Computed values

At the PBE linear response, mean field level, Rh2MnSi [Fm-3m] (transition: Curie) shows a TC^MFA (linear response) of 479 K.